Simulation summary

We ran DD-PBE0 on HSE06 geometries on an iridium dopant on a zirconium site (Ir_Zr) in monoclinic zirconia [#14] (charge 0, spin 1/2, about C1 symmetry, nucleus: Zr with 7 O at 2.05 to 2.26 Å, 3.2 Å from the atom with the most spin) (remark: not checked against measurements) and found that its ⁹¹Zr quadrupole coupling constant CQ is -19.6 MHz.